Q: What does DFT-PBEsol give for Co₂HfSi₂ [I4/mmm] (+2.4% equibiaxial strain in (001))?
A: The volume is 13 Å3/atom.

Task: estimate the DFT (LDA) result for SrMg₄Zr [P-6m2].
Answer: volume 25 Å3/atom